DFT results

monoclinic NiAuSn4(001) surface (P21/c, monoclinic), 13.2 Å film by r²SCAN+rVV10 → surface formation energy 0.54 J/m^2
tetragonal La3In4Ge (I4/mcm, tetragonal), Sn_In, 1 in 16 by DFT (r2SCAN) (remark: doubtful: the cells may differ in a second way, such as a distortion that only some of them made, so their differences needn't come from the stated change) → density of states within about 0.4 eV of the Fermi energy 0.595 states/eV per atom
triclinic V8GaC4 (P-1, triclinic), neutral v_V (site 2 of 4), 26-atom cell by hybrid DFT (HSE06) → density of states within about 0.4 eV of the Fermi energy 0.391 states/eV per atom
tetragonal YNbSn (P4/nmm, tetragonal), neutral Nb_Y, 24-atom cell, from the pure elements by hybrid DFT (HSE06) (remark: doubtful: it includes the strain energy of another functional's geometry) → E_f 1.79 eV